Calculated properties

Task: estimate the r²SCAN+rVV10 result for triclinic C13H11NSSe in #2.
Answer: mean Bader atomic volume of carbon 11.1 Å3, mean Bader atomic volume of hydrogen 6.2 Å3, mean Bader atomic volume of nitrogen 15.4 Å3, mean Bader atomic volume of selenium 28.9 Å3 and mean Bader atomic volume of sulfur 24.6 Å3